When PuSi (plutonium monosilicide) [Fm-3m] is calculated with GAM (remark: not the ground state), the mean density of states in a window of roughly ±0.2 eV centred on EF is 3.913 states/eV per atom, the ⟨vF⟩ is 1.389 10⁵ m/s, the spin polarization near the Fermi level is 46.75 %, the largest on-site spin moment is 5.304 μ_B and the relative energy vs. the Pnma polymorph is 902.4 meV/atom.
When SnCoAg2S4 [I-4] (under biaxial strain of +0.5% in the (001) plane) is calculated with PBEsol, the volume is 21.5 Å^3/atom.
We ran TM on CdGa2O4 [P-42m] and found that its volume is 14.2 Å^3/atom.
When ordered In0.75Ga0.25P0.25As0.75 [R3m] (pressure: 4 GPa) is calculated with PET-OMat-S (machine-learned potential), the volume is 25.7 Å^3/atom.
When NbHf2Se3Te3 [P3m1] (+2% biaxial (0001) strain at constant perpendicular cell length) is calculated with LDA, the mean density of states in a window of roughly ±0.2 eV centred on EF is 0.478 states/eV per atom.
When Zn2V5Hf3 [Amm2] is calculated with PET-OMat-S (machine-learned potential), the formation energy per atom is 0.07 eV/atom.
When Sc3Zn4Si2 [P-62m] is calculated with PET-OMAD-S (machine-learned potential), the formation energy per atom is -0.62 eV/atom.
We ran r²SCAN on ZrPbIn2O6 [R3] and found that its absorption edge at α = 10 μm⁻¹ is 3.376 eV, its optical reflectance for 589 nm light is 15.98 %, its refractive index at a wavelength of 589 nm is 2.332, its imaginary refractive index (589 nm) is 0.000, its refractive index at a wavelength of 193 nm is 2.286 and its imaginary refractive index (193 nm) is 1.483.
When K2SiAs2 [Ibam] is calculated with r²SCAN, the isotropic aggregate VS is 2.056 km s⁻¹ and the Debye temperature (elastic) is 220.3 K.
When InHf2N [R-3m] is calculated with MS1, the mean density of states in a window of roughly ±0.2 eV centred on EF is 0.356 states/eV per atom.
When Sn3SSe3Te2 [P3m1] is calculated with rev-vdW-DF2, the mean density of states in a window of roughly ±0.2 eV centred on EF is 0.327 states/eV per atom.
When PtSCl2 [P-1] (under biaxial strain of +1.2% in the (100) plane) is calculated with HSE06, the calculated minimum direct energy gap is 2.884 eV.
When Fe2CrCSn [P4/mmm] is calculated with MACE-MPA-0 (machine-learned potential), the formation energy per atom is 0.04 eV/atom.
We ran HSEsol on AlVBi2O6 [P4/mmm] and found that its magnetic moment per atom is 0.19 Bohr magnetons per atom.
When Ge2Sn3ZnO6 [P4mm] (pressure: 2 GPa) is calculated with EV93, the calculated band gap is 0.56 eV.
We ran vdW-DF-C09 on ordered BaAl1.5Ga0.5Se4 [Pm] and found that its directionally averaged hole effective mass (harmonic mean) is 0.814 mₑ.